First-principles data

Compound; Case; Method; Remark; Result
lone Zn adatom at a square-microfaceted A step on Ru(0001); -; GGA-PBEsol; -; "distance to the nearest Ru atom (at the step's foot) 2.57 Å; Bader charge (at the step's foot) 0.21 e; magnitude of its Hirshfeld spin moment (at the step's foot) 0.00 μB"
supported Ni_5 cluster on 1L PtSe2 (1T polytype); lowest form found, unreacted with the surface; rev-vdW-DF2; "the same calculation in r2SCAN+rVV10 missed its lab check; rests on an intact structure that is metastable against reacting with the surface; the flat form isn't level"; "binding energy per atom against isolated adatoms (positive if bound) 0.33 eV; energy to detach one atom as an isolated adatom 0.69 eV; energy per atom relative to the bulk metal 1.60 eV; energy to split into adsorbed clusters of 3 and 2 atoms 0.87 eV"